With binary-encounter-Bethe (BEB) theory on G0W0 levels//ωB97X-D3(BJ), we obtain for gaseous ClCN (name: cyanogen chloride) (remark: not checked against measurements) a Maxwellian EII rate coefficient at kT_e = 2 eV of 5.5e-17 m³/s, a Maxwellian EII rate coefficient at kT_e = 3 eV of 6.7e-16 m³/s, a Maxwellian EII rate coefficient at kT_e = 5 eV of 5.8e-15 m³/s and a Maxwellian EII rate coefficient at kT_e = 10 eV of 3.6e-14 m³/s.

With B3LYP-D4/C-PCM with no outer waters, we obtain for the [Ru(C10H13N2O8)(H2O)] species in an aqueous medium (octahedral, doublet, ligand bound by 2 amine N and 3 carboxyl O, protonated at carboxyl O; ligand, in any protonation state: ethylenediaminetetraacetate) a shortest distance from Ru to a coordinated carboxyl O atom of 1.996 Å, a longest Ru–O(carboxyl) bond length of 2.046 Å, a minimum Ru–N(amine) bond distance of 2.059 Å, a d_max(Ru–N_amine) of 2.172 Å and a Ru–O(water) bond distance of 2.149 Å.

With DD-r2SCAN, we obtain for the Mg–H complex (Mg_Si–H_i) in 4H-SiC (on the quasi-cubic site of Si, net spin 2 μB at charge +1 and 1 μB at charge 0, in a metastable form at charge +1) (remark: from an extrapolated curve; such barriers missed their lab check, and real ones can be far lower) a classical hole trapping barrier from configuration-coordinate potential energy curves, defect charge 0 before capture of 0.01 eV.

With transition-state theory on HSE06-D3(BJ)//r2SCAN+rVV10 with a ωB97M-V cluster correction, we obtain for the etch step (*O)3SiF + H2O(g) → (*O)2SiF(OH) + *OH (H2O breaking the Si-O back bond) on amorphous SiO2 surface bearing 1.4 free OH groups per square nanometer (at the Si that starts bonded to F at 1.58, O at 1.63, O at 1.63 and O at 1.65 Å, whose 1.65 Å bond breaks, 1.45 nm² cell) (remark: r2SCAN+rVV10 missed its lab check on barriers; a higher saddle may lie on the way; one patch of a glass that a learned potential made; one site of one small amorphous model; the barrier may be largely the molecule's release from another site; the surface is metastable, as it has a lower form) a log10 of the reaction rate per free site in s⁻¹ from the gas phase at 1 Torr and 250 °C of -3.8, a log10 of the reaction rate per free site in s⁻¹ from the gas phase at 1 Torr and 600 °C of -1.6, a log10 of the rate constant in s⁻¹ for reaction from the adsorbed state at 25 °C of -9.9, a log10 of the rate constant in s⁻¹ for reaction from the adsorbed state at 250 °C of -0.2 and a log10 of the rate constant in s⁻¹ for reaction from the adsorbed state at 600 °C of 4.9.

Calculations on the aqueous cleavage of the Si-O bond of Si(CH3)2(OH)-OSi(OH)3 (a cluster model of a low-k organosilicate) by F⁻ (3 further explicit waters, etchant at 1 mol/L, associative path) with r2SCAN-D4/SMD//B3LYP-D4 (remark: this method missed its lab check) yield a Gibbs energy of activation at 25 °C taken as the largest increase from the reactants or any preceding minimum of 73.0 kJ mol⁻¹ and a log10 of the Eyring rate constant per bond (s⁻¹) at 25 °C and 1 M etchant of 0.0.

Calculations on GaSb (F-43m) with Pb replacing 3.12% of the Ga atoms (5.5×10²⁰ cm⁻³) (periodic array of neutral dopants, at the undoped r2SCAN+rVV10 lattice, no spin-orbit coupling) with LAK on r2SCAN geometries (remark: not checked against measurements; its carriers are neither clearly free nor bound) yield a doping-induced valence band edge shift (aligned at the host cores) of -0.006 eV, a valence-band-edge spectral weight after doping of 99 %, a fraction of the valence band edge state on lead of 1.1 %, a spin splitting at the top of the valence band (E_minority − E_majority) of 0.007 eV, a conduction-band shift ΔE_c relative to the undoped crystal, aligned at the host cores of -0.069 eV and a fraction of spectral weight preserved at the conduction band edge of 98 %.

Calculations on CH3 adsorbed on Si-terminated IrSi(011) (axes b < a < c) precovered with 2.5 CH2CHCH2 per nm² (1.57 nm² cell) with RPBE//rev-vdW-DF2 (remark: the same calculation in rev-vdW-DF2 missed its lab check on clean surfaces; the layer rearranges into a higher form than its reference, and a lower one may exist) yield an adsorbate binding energy (negative = attractive) of -1.71 eV and a weakening of adsorption relative to the clean surface (positive if weaker) of 0.59 eV.

With HSE06 on r2SCAN geometries, we obtain for an In atom (bonded to 5 O; 3.10 Å from the defect) at an O vacancy holding two H (charge 0; as two H on metals; the missing O was bonded to 1 In and 2 Ga; nearest metals In at 1.9 Å, Ga at 2.0 Å, Ga at 2.5 Å, Ga at 3.2 Å and Ga at 3.6 Å) in amorphous oxide with a metal composition of In:Ga:Zn = 2:3:1 (remark: such values missed their lab check, which had only other elements; a learned potential made the glass; includes a lasting rearrangement of the glass) a ¹¹⁵In NQCC (C_Q) of 185 MHz.

With r2SCAN+rVV10 on rev-vdW-DF2 geometries, we obtain for an ordered monolayer of the thiol C11H24S (R-SH → RS* + H*, R = undecyl, H* on a surface anion) on bare w-ZnO(10-10) (remark: not checked against measurements; a small difference, which magnifies errors) a reaction energy ΔE_r per molecule inserted into the monolayer (from 2.98 to 3.98 molecules/nm², negative if downhill) of -2.6 eV and a reaction energy ΔE_r per molecule inserted into the monolayer (from 3.98 to 4.47 molecules/nm², negative if downhill) of -1.9 eV.

With DFT-r2SCAN, we obtain for Cr on In's site in zinc-blende InP (F-43m) (net spin 3 μB at charge 0 and 4 μB at charge -1) (remark: such values missed their lab check) a relaxation energy in charge state 0, from the equilibrium geometry of charge state -1 of 0.16 eV, a Huang–Rhys factor in charge state 0, starting from the geometry of charge state -1 of 11, an effective vibrational energy ħΩ of the charge 0 state along the 0/-1 configuration coordinate of 13 meV, a relaxation energy in charge state -1, from the equilibrium geometry of charge state 0 of 0.16 eV, a Huang–Rhys factor in charge state -1, starting from the geometry of charge state 0 of 11 and an effective vibrational energy ħΩ of the charge -1 state along the 0/-1 configuration coordinate of 13 meV.

With DFT-HSE06, we obtain for a Ga vacancy near the interface of SiO2 on GaN(1-100) (4.3 Å into the GaN from interface 2, at a site bonded to 4 N) (remark: one site in one model; this method missed its lab check) a Fermi contact coupling of 14N at the atom carrying the most spin, charge state -1 of 18.6 MHz.

Calculations on polar o-HfO2 co-doped on the cation sublattice with Y (12.5%) and Mo (6.25%) (stress-free, one quasi-random Hf26Y4Mo2O64 cell, uniform polarization reversal with oxygen crossing the cation planes, through Pbcm) with DFT-PBEsol (remark: the same calculation in r2SCAN+rVV10 missed its lab check; real films switch at far lower fields) yield a theoretical intrinsic coercivity from the steepest slope of the polarization-reversal path, forward of 19.3 MV/cm and a backward intrinsic coercive field (maximum-slope estimate from the switching path) of 20.0 MV/cm.